DFT results

Task: estimate the r2SCAN+rVV10 result for the 2D heterostructure YOBr/PtSeS.
Answer: binding energy 12.0 meV/Å², spacing 3.41 Å and interface dipole -0.132 eV

Task: estimate the r2SCAN+rVV10 result for Mo0.25W0.75Se2 on Bi2Se3 (remark: unreliable, as it has next to no gap).
Answer: binding energy 15.3 meV/Å² and spacing 3.49 Å

Q: What does r2SCAN+rVV10 give for the 2D heterostructure AlOCl/BiITe?
A: The binding energy is 9.86 meV/Å², the spacing is 3.61 Å and the interface dipole is -0.0926 eV.

Task: estimate the r2SCAN+rVV10 result for the 2D heterostructure BiOCl/PtO₂.
Answer: binding energy 13.5 meV/Å², spacing 2.96 Å and interface dipole -0.0302 eV

Task: estimate the r2SCAN+rVV10 result for the 2D heterostructure InOBr/BiOBr.
Answer: binding energy 9.72 meV/Å², spacing 3.51 Å and interface dipole 0.0106 eV

Q: What does r2SCAN+rVV10 give for the 2D heterostructure CH/HgI₂?
A: The binding energy is 9.61 meV/Å², the spacing is 2.92 Å and the interface dipole is -0.0473 eV.

Q: What does r2SCAN+rVV10 give for the 2D heterostructure MoTe₂/SnSe₂ (remark: unreliable, as it has next to no gap)?
A: The binding energy is 15.0 meV/Å², the spacing is 3.68 Å and the interface dipole is -0.204 eV.

Q: What does r2SCAN+rVV10 give for CdBr2 on In2Se3-down?
A: The binding energy is 10.2 meV/Å², the spacing is 3.55 Å and the interface dipole is -0.0264 eV.

Task: estimate the r2SCAN+rVV10 result for the 2D heterostructure MoSTe/HfS₂ (remark: unreliable, as it has next to no gap).
Answer: binding energy 16.4 meV/Å², spacing 3.62 Å and interface dipole -0.512 eV

Task: estimate the r2SCAN+rVV10 result for the 2D heterostructure PdS₂/WTeS.
Answer: binding energy 16.6 meV/Å², spacing 3.21 Å and interface dipole -0.0511 eV

Task: estimate the r2SCAN+rVV10 result for the 2D heterostructure AlOCl/WSi₂N₄.
Answer: binding energy 15.4 meV/Å², spacing 3.26 Å and interface dipole -0.0278 eV

Q: What does r2SCAN+rVV10 give for the 2D heterostructure WS₂/WSTe?
A: The binding energy is 18.5 meV/Å², the spacing is 3.69 Å and the interface dipole is 0.105 eV.

Q: What does r2SCAN+rVV10 give for the 2D heterostructure BiOCl/WS₂?
A: The binding energy is 14.2 meV/Å², the spacing is 3.33 Å and the interface dipole is -0.0430 eV.

Task: estimate the r2SCAN+rVV10 result for the 2D heterostructure YOBr/In2Se3-oct.
Answer: binding energy 11.0 meV/Å², spacing 3.54 Å and interface dipole -0.0881 eV

Task: estimate the r2SCAN+rVV10 result for the 2D heterostructure WSSe/ZrSe₂.
Answer: binding energy 15.9 meV/Å², spacing 3.47 Å and interface dipole -0.115 eV

Task: estimate the r2SCAN+rVV10 result for the 2D heterostructure YOI/HfNI.
Answer: binding energy 12.6 meV/Å², spacing 3.88 Å and interface dipole -0.00886 eV